reaction of MoO<sub>2</sub>Br<sub>2</sub> gas with 3 H<sub>2</sub> gas to form solid molybdenum, 2 HBr(g) and 2 H<sub>2</sub>O(g) by ωB97M-V with measured sublimation enthalpies (remark: this method missed its lab check) -> reaction enthalpy at 298 K -1.14 eV